DFT results

gas-phase reaction [ZnMe2]2 → 2 ZnMe2 / CCSD(T)//PBE0-D3(BJ) (remark: not checked against measurements; the dimer is a loose pair) / reaction enthalpy for dissociation at 298 K 10.9 kJ/mol